Computed values

LAK on r²SCAN+rVV10 geometries gives 2H-MoS2:Cl (P63/mmc, 6.25% S-site substitution, [Cl] = 2.3×10²¹ cm⁻³) (bulk layered crystal, periodic array of neutral dopants, at the undoped r2SCAN+rVV10 lattice, site symmetry 3m, no spin-orbit coupling) (remark: not checked against measurements; another form is close in energy, and other methods may prefer it; its carriers are neither clearly free nor bound) an energy of the K conduction valley above the CBM, undoped host of 0.039 eV.
LAK on r²SCAN+rVV10 geometries predicts that Ta-doped 2H-MoTe2 (P63/mmc) with 2% of Mo sites substituted (2.6×10²⁰ cm⁻³) (bulk layered crystal, periodic array of neutral dopants, at the undoped r2SCAN+rVV10 lattice, no spin-orbit coupling) (remark: not checked against measurements) has an energy of the K conduction valley above the CBM, undoped host of 0.171 eV, a change on doping in the energy of the conduction valley at K relative to the band edge of 0.004 eV, an E_VBM − Ev(K) in the undoped host of 0.025 eV and a change upon doping in how far the K valence valley lies below the VBM of -0.013 eV.